La1 Sc1 Si1 in I4/mmm, neutral silicon vacancy, Si-rich by DFT (r2SCAN) → formation energy E_f 2.9 eV
post-aragonite BaCO3, neutral barium vacancy, Ba-rich by DFT (r2SCAN) → formation energy E_f 9.6 eV
Bi1 Sb3 Te6 in R-3m, neutral bismuth vacancy, Bi-rich by r²SCAN+rVV10 → formation energy E_f 1.1 eV
Os1 Sb1 Se1 in P2_1/c, neutral osmium vacancy, Os-rich by DFT (r2SCAN) → formation energy E_f 2.3 eV
Ir1 Sc6 Te2 in P-62m, neutral tellurium vacancy, Te-rich by DFT (r2SCAN) → formation energy E_f 4.0 eV
B1 La6 N3 O6 in Cmcm, neutral boron vacancy, B-rich by DFT (r2SCAN) (remark: ends as another defect, in which one N atom has moved into the empty site) → formation energy E_f 5.1 eV
MgZn3S4 in Pm, neutral S vacancy, site 1b at 0.13 0.5 0.18, S-rich by DFT (r2SCAN) → formation energy E_f 4.0 eV
Bi2 Ga1 La1 in P6/mmm, neutral gallium vacancy, Ga-rich by r²SCAN+rVV10 → formation energy E_f 0.8 eV
columbite MgNb2O6, neutral magnesium vacancy, Mg-rich by DFT (r2SCAN) → formation energy E_f 9.9 eV
Mn4 O8 Sr1 in C2/m, neutral manganese vacancy, Mn-rich chemical potentials, position 4i, (x, y, z) = (0.26, 0, 0.52) by r²SCAN+U → formation energy E_f 5.7 eV
P2 Se1 Sr4 in Fd-3m, neutral strontium vacancy, Sr-rich by r²SCAN+rVV10 → formation energy E_f 5.1 eV
YRu2Ge2 in I4/mmm, neutral Y vacancy, Y-rich by DFT (r2SCAN) → formation energy E_f 4.8 eV
N3 Sc2 Zr2 in C2/m, neutral zirconium vacancy, Zr-rich by DFT (r2SCAN) → formation energy E_f 3.3 eV
Ag2 Al2 S3 Se1 in C2, neutral selenium vacancy, Se-rich by DFT (r2SCAN) → formation energy E_f 2.9 eV
Cu1 K6 O8 Si2 in P-1, neutral oxygen vacancy, O-rich chemical potentials, position 2i, (x, y, z) = (0.25, 0.73, 0.99) by DFT (r2SCAN) → formation energy E_f 5.0 eV
Bi2 O6 S1 in C2/c, neutral sulfur vacancy, S-rich by DFT (r2SCAN) → formation energy E_f 8.0 eV